Simulation summary

We ran PBE0-D3(BJ) on gaseous [Ca(acac)2]2 (acac: acetylacetonato) and found that its shortest Ca-O distance (centre to ligand) is 2.248 Å, its longest Ca-O distance (centre to ligand) is 2.435 Å, its intrinsic atomic orbital charge on the central Ca is 1.77 e, its Bader charge on the central Ca is 1.66 e and its distance between the two central atoms is 3.345 Å.
We ran LAK on r2SCAN geometries on a Ga atom (bonded to 5 O at 1.87 to 1.98 Å) (the lower in coupling of 2 such) in Ga2O3 in the amorphous phase (defect-free, quenched sample 4) (remark: such values missed their lab check; a learned potential made the glass; the sign means little, as η is near 1) and found that its quadrupole coupling C_Q of ⁷¹Ga is -9.7 MHz.
We ran ωB97M-V/SMD//B3LYP-D4 on the first transition state in the aqueous oxidation of the Si-H bond of Si(AsH2)(SiH3)(OH)-H (a cluster model of silicon with arsenic) by H2O2 (3 further explicit waters, etchant at 1 mol/L, multistep oxidation; at this point: Si-O forms and H transfer) and found that its Si-H Wiberg bond order (bond to the leaving group) is 0.87, its intrinsic atomic orbital charge on the central Si is 0.91 e, its intrinsic atomic orbital charge on the leaving H is -0.18 e and its Si-O Wiberg bond order (forming bond) is 0.33.
We ran r2SCAN+rVV10 on a Cl atom (in Cl4Mo; bonded to Mo; accepting 2 H bonds from O; one of 2 alike) of the adsorbed product of the step O-H* + MoCl5 → O-MoCl4* + HCl on α-cristobalite SiO2(101) with 4.9 single silanols per nm² (coverage 0.61 per nm²) (remark: the product may have lower forms) and found that its bond length Cl-Mo is 2.39 Å, its shortest hydrogen-bond length from H to its acceptor (accepted from O) is 2.28 Å and its height above the adsorbate-free surface's top heavy atom is 1.9 Å.
When MoF6 adsorbed on a full inhibitor layer of aniline (bound by aniline → C6H6N* + ½ H2; 4.5 per nm²) on clean TiN(100) (1.78 nm² cell, gas at 10 Pa) is calculated with transition-state theory on r2SCAN+rVV10 (remark: not checked against measurements; it binds more strongly between the inhibitors; the adsorbed precursor is ionized, so this holds only at about one per cell; with estimated vibrations), the log10 of the equilibrium fractional coverage by the intact molecule, ignoring reactions (400 °C) is -3.8.
When the gas-phase ligand exchange MoO2Cl2 + Al(N(CH3)2)3 → MoO2(N(CH3)2)Cl + Al(N(CH3)2)2Cl is calculated with transition-state theory with Eckart tunneling on PW6B95-D3(BJ)//ωB97X-D3(BJ) (remark: not checked against measurements; overstated, as the saddle lies below the reactants; the pair may be trapped as a complex), the log10 of the rate constant in cm³ molecule⁻¹ s⁻¹ (100 °C, high-pressure limit) is -9.7, the log10 of the rate constant in cm³ molecule⁻¹ s⁻¹ (200 °C, high-pressure limit) is -10.7, the log10 of the rate constant in cm³ molecule⁻¹ s⁻¹ (300 °C, high-pressure limit) is -11.6 and the log10 of the rate constant in cm³ molecule⁻¹ s⁻¹ (400 °C, high-pressure limit) is -12.3.
We ran ωB97M-V//ωB97X-D3(BJ) on the gas-phase dissociation ZrH3Cl → ZrH2Cl + H (remark: not checked against measurements; a structure keeps a stray imaginary mode) and found that its bond dissociation energy at 0 K is 3.04 eV.
When an O atom (bonded to 4 Zn at 1.92 to 1.97 Å) in a-GaZnO (Ga:Zn = 1:5) (defect-free, quenched sample 2) is calculated with r2SCAN meta-GGA (remark: such values missed their lab check; a learned potential made the glass; the sign means little, as η is near 1), the quadrupole coupling C_Q of ¹⁷O is 1.60 MHz and the field-gradient asymmetry η is 0.91.
We ran ωB97M(2) with measured sublimation enthalpies on the reaction Ir(EtCp)(cod)(g) + 9/2 CH3CH(CH3)OH(g) → Ir(s) + 9/2 CH3C(CH3)O(g) + 15/2 C2H4(g) (cod: 1,5-cyclooctadiene) (remark: the same calculation in ωB97M-V missed its lab check) and found that its reaction enthalpy at 298 K is 6.18 eV.
When the reaction Si2Cl6 → Si2Cl3* + Cl* + Cl* + Cl* (in which further bonds part too) on bare W(110) surface (1.13 nm² cell, gas at 10 Pa) is calculated with transition-state theory on optB88-vdW//r2SCAN+rVV10 (remark: r2SCAN+rVV10 missed its lab check on sticking probabilities; a lower, reacted state exists; other bonds change too), the log10 of the reverse rate constant in s⁻¹ (250 °C) is -32.8.
When t-phase HfO2 (P42/nmc) with 3.12% Ca (cation-site basis) and 1.56% compensating O vacancies (O-site basis) (clamped to the polar phase's (001) plane at -1% biaxial strain, in its own lowest orientation, one quasi-random Hf31CaO63 cell) is calculated with r2SCAN+rVV10 (remark: this method missed its lab check), the energy relative to the polar Pca21 film is 61.5 meV per formula unit.
When In-site Au in c-indium(III) oxide (charge +2, on the In site with 6 O at 2.18 Å, atom: O with 1 Au at 2.03 Å and 3 In at 2.23 to 2.29 Å, 2.0 Å from the defect) is calculated with r2SCAN ΔSCF (remark: such values missed their lab check), the core-level O 1s binding-energy shift (relative to the perfect crystal) is 1.33 eV, the initial-state part of the O 1s shift (relative to the perfect crystal) is 1.78 eV and the final-state (screening) part of the O 1s shift (relative to the perfect crystal) is -0.45 eV.
We ran HSE06 hybrid DFT on Zr-site Ti in monoclinic zirconium dioxide (charge +1, spin 1/2, about C1 symmetry, nucleus: O with 3 Zr at 2.05 to 2.14 Å, 2.74 Å from the atom with the most spin) (remark: a lower, rearranged state exists) and found that its isotropic ¹⁷O hyperfine coupling a is -2.23 MHz, its axial ¹⁷O hyperfine coupling b (A∥ = a + 2b) is -3.55 MHz, its quadrupole coupling eQVzz/h of ¹⁷O is -0.57 MHz, its field-gradient asymmetry η is 0.80, its net spin on the atom (in its Voronoi cell) is 0.018 electrons and its net p spin on the atom (in its PAW sphere) is 0.017 electrons.
We ran DFT (PBEsol) on the exchange of a solute Mg atom with a neighboring Mo vacancy in Mo (molybdenum) [Im-3m] (2.73 Å jump with fractional vector 0.5, 0.5, 0.5) (remark: not checked against measurements) and found that its energy barrier is 0.60 eV.
We ran r2SCAN meta-GGA on interstitial N at the coincidence interface of tetragonal MoSi2(110) with N-terminated wurtzite AlN(000-1) (one solute atom per 0.71 nm², matched at 4:9 surface cells, rotated by 0.1°, AlN strained by -2.8% and -3.1%) (remark: not checked against measurements; an idealized interface, with no sites tried inside the AlN; the conductor would break within itself first; the fracture surfaces are metastable) and found that its free-surface segregation energy from an interstitial site in bulk MoSi2 (negative if bound) (solute on the MoSi2 fracture surface) is -3.89 eV.
When the gas-phase reaction WO2Cl2 + SiH4 → WO2HCl + SiH3Cl is calculated with CCSD(T)//PBE0-D3(BJ) (remark: not checked against measurements), the activation enthalpy at 298 K (one step, from separated reactants) is 106.8 kJ/mol.
When Ru on Al's site in alpha-Al2O3 [R-3c] (net spin 1 μB at charge 0 and 0 μB at charge -1) is calculated with r2SCAN meta-GGA, the mass-weighted displacement ΔQ between the charge states (0/-1) is 1.03 amu^½ Å and the largest displacement of an atom between the charge states (0/-1) is 0.07 Å.
When an interstitial Ti atom in zinc-blende gallium antimonide is calculated with DD-RSH-CAM (remark: an unsure finite-size correction; a lower state may be missing; a charge may not be stable; this method missed its lab check on levels), the zero phonon line (electron capture at charge +2) is 0.74 eV, the relaxation energy (electron capture at charge +2) is 0.07 eV, the emission peak if radiative (electron capture at charge +2) is 0.67 eV and the emission width at 300 K (electron capture at charge +2) is 0.14 eV.
When (Zn, Ta) co-doped anatase TiO2 (1 Zn_Ti + 2 Ta_Ti in 8 f.u.) (lowest arrangement found, stress-free, space group Cm, the ideal anatase cell's axes a ≤ b) is calculated with DFT (PBEsol) (remark: the same calculation in PBEsol on the r2SCAN+rVV10 structure missed its lab check), the optical permittivity along a is 6.19, the optical permittivity along b is 6.13 and the optical permittivity along c is 5.57.
When HBr/Si(100) at a coverage of 0.8 HBr per nm², starting from the clean p(2×2) buckled-dimer surface (1.18 nm² cell) is calculated with r2SCAN+rVV10, the mean Bader charge before the modification (surface Si bonded to 1 Br of the added atoms) is -0.35 e, the mean Bader charge after the modification (surface Si bonded to 1 Br of the added atoms) is 0.52 e, the mean length of the intact back bonds to Si before the modification (surface Si bonded to 1 Br of the added atoms) is 2.334 Å and the mean length of the intact back bonds to Si after the modification (surface Si bonded to 1 Br of the added atoms) is 2.375 Å.
When an O atom (bonded to 2 In and 1 Zn; to 3 In and 1 Zn without the defect; 3.77 Å from the defect) at an O vacancy holding one H (charge -1; as H on metal; the missing O was bonded to 2 In and 1 Ga; nearest metals In at 1.9 Å, Ga at 1.9 Å, In at 2.1 Å, Zn at 3.9 Å and Zn at 3.9 Å) in amorphous InGaZnO4 with a low mass density of 5.53 g cm⁻³ is calculated with r2SCAN meta-GGA (remark: not checked against measurements; a learned potential made the glass; metals trap two of the electrons, and in HSE06 such forms are almost never as stable as charge +1; without the cell's charged background, about 0.2 eV higher per unit of positive charge; with the core hole its sign may differ), the initial-state O 1s binding-energy shift (relative to its element's mean in the defect-free film) is -0.35 eV and the initial-state O 1s binding-energy shift (relative to the same atom without the defect) is -0.09 eV.
We ran harmonic transition-state theory on r2SCAN+rVV10//rev-vdW-DF2 on CH2NH2* dissociation to CHNH2* + H* at the (0001) surface of cobalt (remark: the same calculation in rev-vdW-DF2 missed its lab check on barriers) and found that its log10 of the forward rate constant in s⁻¹ (200 °C) is 6.3, its log10 of the forward rate constant in s⁻¹ (300 °C) is 7.4, its log10 of the forward rate constant in s⁻¹ (400 °C) is 8.2 and its log10 of the backward rate constant in s⁻¹ (300 °C, per site at unit coverages) is 6.5.
When YNiGe2 [Cmcm] (r2SCAN structure, axes a < c < b) is calculated with LAK + Boltzmann transport with a constant mean free path (remark: the same calculation in r2SCAN missed its lab check; a component's sign depends on the scattering that is assumed), the ordinary weak-field Hall coefficient at 295 K (negative if electron-like) (field along a) is 5.53 ×10⁻¹⁰ m³/C, the ordinary weak-field Hall coefficient at 295 K (negative if electron-like) (field along b) is 1.55 ×10⁻¹⁰ m³/C, the ordinary weak-field Hall coefficient at 295 K (negative if electron-like) (field along c) is 0.211 ×10⁻¹⁰ m³/C and the ordinary weak-field Hall coefficient at 295 K (negative if electron-like) (averaged over directions) is 2.43 ×10⁻¹⁰ m³/C.
When the aqueous equilibrium [Mo(OH)4(H2O)2] + Cl⁻ + H⁺ ⇌ [MoCl(OH)3(H2O)2] + H2O is calculated with PBE0-D3(BJ)/SMD//B3LYP-D4 with no outer waters and a literature proton hydration energy (remark: not checked against measurements, and ωB97M-V/SMD's mean absolute error on binding constants is 8.1 log units), the log10 of the equilibrium constant at 25 °C is 15.6.